HSE06 gives Pt3Pd2 in I4/mmm a calculated electronic band gap of 0.00 eV.
PBEsol predicts that Sc3RuPt2 in P4/mmm has a DOS near E_F (about ±0.2 eV) of 0.369 states/eV per atom, a polycrystalline shear modulus in the Voigt-Reuss-Hill approximation of 58.67 GPa, a modulus of elasticity (Hill average) of 156.6 GPa, a single-crystal elastic constant C11 of 220.4 GPa, a single-crystal elastic constant C12 of 143.0 GPa and a single-crystal elastic constant C13 of 111.2 GPa.
HSE06 gives the (001) surface of BaCuSi in P213 (6.5 Å slab) (remark: doubtful: it includes the strain energy of another functional's geometry) a surface formation energy of 0.69 J m⁻².
PBEsol gives a neutral Pd-on-Mg antisite in MgPd5Ga in P4/mmm (28-atom cell, from the pure elements) a defect formation energy of 1.59 eV.
r2SCAN gives Ta3W2Al6 in Cmmm a mean atomic volume of 15.9 A^3/atom.
PBEsol predicts that LiSr4Nb3O12 in Im-3m has a CBM effective mass of 0.72 mₑ.
r2SCAN gives the (0001) surface of η-TiNi3 in P63/mmc (18.5 Å film) a surface formation energy of 2.34 J m⁻².
r2SCAN predicts that TiRu3P2 in Pmc21 has a mean atomic volume of 13.4 A^3/atom.